Computed values

- Sc2Rh5AlB2 [P4/mbm], neutral Rh-on-Al antisite, 40-atom cell, from the pure elements: SG4 (remark: doubtful: it includes the strain energy of another functional's geometry) formation enthalpy 3.1 eV
- Cs2MgZnTl2F8 [Amm2]: DFT (PBEsol) formation energy -2.5 eV/atom
- Br6CsKPb2 [Amm2, #38]: PET-MAD-S 1.6 (machine-learned potential) formation energy -1.6 eV/atom
- CoMgO3(0001) slab [R-3, #148], 9.0 Å film: optPBE-vdW (remark: doubtful: it includes the strain energy of another functional's geometry) surface energy σ 1.1 J/m^2
- Zr3TiN4 [I4/mmm]: MACE-MPA-0 (machine-learned potential) mean atomic volume 12 Å³ per atom
- NiPTi2(100) slab [P21/m, #11], 9.1 Å film: r²SCAN+rVV10 DOS within ~0.2 eV of EF 0.973 states/eV per atom
- Al (aluminum) [R-3m, #166], (10-11) facet, 12.2 Å film: HISS work function 4.1 eV [experiment: Al (α-Al, fcc, Fm-3m): work function = 4.28 eV]
- double perovskite Ca2MnO6W, neutral W_Mn center, 40-atom cell: HSE06 hybrid DFT (remark: not the ground state) calculated largest gap near EF 0.810 eV, calculated energy gap between occupied and unoccupied states 0.000 eV, total magnetization of the cell 17 μB, maximum atom-resolved spin moment 4.350 μB
- CMoN2Nb3(100) slab [Immm, #71], 6.5 Å film: HSE06 hybrid DFT (remark: doubtful: it includes the strain energy of another functional's geometry) surface energy σ 1.9 J/m^2
- MgN2Zr [I41/amd, #141]: HSE06 hybrid DFT calculated band-gap energy 1.6 eV
- Fe2Co2Al7 [C2/m], (010) surface, 11.1 Å film: HSE03 (remark: doubtful: the k-mesh, or the interpolation on it, may be too coarse) work function 4.0 eV
- Al3Li2Ni3Sc3Zn [Imm2, #44]: PET-OMat-S (machine-learned potential) incompressibility 93 GPa
- TiCu2 [P63/mmc]: DFT (PBEsol) incompressibility 149 GPa
- TiAl (titanium aluminide) [Pmma, #51]: MACE-MPA-0 (machine-learned potential) mean atomic volume 16 Å³ per atom
- GeSc2Se4 [R3m, #160], S_Se center (site 1 of 4), 1 in 16: PET-OMAD-S (machine-learned potential) (remark: doubtful: it includes the strain energy of another functional's geometry) energy of substitution 0.0 eV
- Ni3RuY4(110) slab [P4/mmm, #123], 9.5 Å film: r2SCAN meta-GGA calculated band-gap energy 0.0 eV
- Ba2La2NiO12Te2 [R-3, #148], neutral Ni_i center, 38-atom cell, from the pure elements: r2SCAN meta-GGA formation enthalpy 3.6 eV
- Au2Pd3Pt(101) slab [P4/mmm, #123], 13.6 Å film: vdW-DF3-opt1 calculated band-gap energy 0.0 eV
- La6PSb5(010) slab [C2/m, #12], 20.3 Å film: HSE06 hybrid DFT calculated band-gap energy 0.0 eV
- LuY2Fe9 [R-3m]: SevenNet-0 (machine-learned potential) formation energy -0.2 eV/atom
- Pb5Se2Sn2Te5 [Cm, #8], Li_Pb center (site 2 of 5), 1 in 15: r2SCAN meta-GGA energy of substitution -0.5 eV
- Al3Fe2Ir(110) slab [P4/mmm, #123], 8.2 Å film: r2SCAN meta-GGA (remark: doubtful: it includes the strain energy of another functional's geometry) surface energy σ 1.9 J/m^2
- Co8Ta(101) slab [I4/mmm, #139], 9.6 Å film: r2SCAN meta-GGA DOS within ~0.2 eV of EF 0.780 states/eV per atom, spin polarization ratio near the Fermi energy -65.71 %, maximum atom-resolved spin moment 1.970 μB
- CaIr4Zn8 [I4/mmm, #139], Au_Ir center, 25% Au: TPSS DOS within ~0.4 eV of EF 0.379 states/eV per atom